First-principles data

We ran PET-OMAD-S (machine-learned potential) on RuW2HfO8(010) (#35) (slab thickness = 10.3 Å) and found that its surface energy is 1.02 J/m².